Calculated properties

Q: What does r2SCAN give for an O atom (bonded to 1 In and 2 Ga at 1.82 to 2.23 Å) in low-density a-InGaZnO₄ (ρ = 4.75 g/cm³) (quenched sample no. 8, free of defects) (remark: such values missed their lab check; a learned potential made the glass)?
A: The quadrupole coupling C_Q of ¹⁷O is 5.11 MHz and the field-gradient asymmetry η is 0.73.